Simulation summary

AgCuPS4 (I-4), As substituting for P, 1 in 5 by DFT-LDA (remark: doubtful: it includes the strain energy of another functional's geometry) → substitution energy 1.37 eV
dittmarite-type KH2CoPO5, point defect Si_P, 1 in 4 by HSE06 hybrid DFT (remark: doubtful: the cell isn't fully relaxed) → substitution energy 1.19 eV
Mg5ZnGa6 (Immm, No. 71), point defect In_Mg (site 1 of 3), 1 in 15 by HSE06 hybrid DFT → substitution energy 0.44 eV
Mg4Pd2GaAl (P-6m2, No. 187), point defect Au_Pd (next to 3 Al and 8 Mg), 1 in 8 by r2SCAN+SOC (remark: doubtful) → substitution energy 0.17 eV
Pb2CdS2Se (I4/mmm), Ga substituting for Pb, 1 in 10 by DFT (PBEsol) → substitution energy 0.69 eV
ZnIn2 (Fm-3m), Tl substituting for In, 1 in 16 by HSE06 hybrid DFT (remark: doubtful: it includes the strain energy of another functional's geometry) → substitution energy 0.24 eV
aluminum arsenide (AlAs) (P42/mnm, No. 136), point defect Si_As, 1 in 16 by HSE06 hybrid DFT (remark: doubtful: it includes the strain energy of another functional's geometry) → substitution energy 2.71 eV
Ge4STe3 (Cm, No. 8), point defect P_Te (site 1 of 4), 1 in 12 by LAK (remark: doubtful: it includes the strain energy of another functional's geometry) → substitution energy 0.65 eV
gallium(II) sulfide (GaS) (R-3m, No. 166), point defect Zn_S, 1 in 14 by rVV10 → substitution energy 3.58 eV
La2AgAl7 (P-4m2, No. 115), point defect Ge_Al (site 2 of 5), 1 in 28 by HSE06 hybrid DFT → substitution energy 0.39 eV
Sn4Si4C3Ge5 (P1, No. 1), point defect Bi_Ge (site 1 of 5), 1 in 10 by AM05 (remark: doubtful: it includes the strain energy of another functional's geometry) → substitution energy 1.47 eV
CaRuCoSi2 (I-4m2, No. 119), point defect Ni_Co, 1 in 5 by r2SCAN+rVV10 → substitution energy -0.47 eV
C15 TaCo2 (Fd-3m, No. 227), point defect Ir_Co, 1 in 16 by MS-PBEl (remark: doubtful: it includes the strain energy of another functional's geometry) → substitution energy -0.47 eV
T′-La2CuO4 (I4/mmm), Re substituting for Cu, 1 in 5 by vdW-DF2 (remark: doubtful: it includes the strain energy of another functional's geometry) → substitution energy -1.33 eV
inverse perovskite Ba3PbO, point defect As_Pb, 1 in 7 by r2SCAN meta-GGA → substitution energy -0.40 eV
indium sulfide (In2S3) (Pbam, No. 55), point defect Br_S (site 2 of 3), 1 in 24 by r2SCAN+D3(BJ)-ATM (remark: doubtful: it includes the strain energy of another functional's geometry) → substitution energy 0.72 eV
NbIrCuAl (F-43m, No. 216), point defect Sn_Al, 1 in 8 by PET-OMat-S (machine-learned potential) → substitution energy 1.30 eV
InGaPSb (P3m1, No. 156), point defect Te_Sb, 1 in 9 by r2SCAN meta-GGA (remark: doubtful) → substitution energy 0.26 eV
Mg2OS (Pmmn, No. 59), point defect Po_S, 1 in 8 by PBEsol+D3(BJ) (remark: doubtful: it includes the strain energy of another functional's geometry) → substitution energy 3.16 eV
MgNi2O4 (Cmcm), Sn substituting for Ni, 1 in 12 by DFT (PBEsol) (remark: doubtful) → substitution energy -1.87 eV
InAlAsSb (Pm, No. 6), point defect Se_Sb (next to 1 Al and 3 In), 1 in 6 by DFT (PBEsol) (remark: doubtful) → substitution energy -0.52 eV
ScRh2Si2 (I4/mmm, No. 139), point defect Ni_Rh, 1 in 10 by AM05 (remark: doubtful: it includes the strain energy of another functional's geometry) → substitution energy 0.75 eV
ZrTiSe4 (P2/m, No. 10), point defect Bi_Zr, 1 in 4 by MS-B86bl (remark: doubtful: it includes the strain energy of another functional's geometry) → substitution energy 4.07 eV
Ti3Ge (I4/mmm, No. 139), point defect Si_Ge, 1 in 9 by HSE06 hybrid DFT → substitution energy -0.12 eV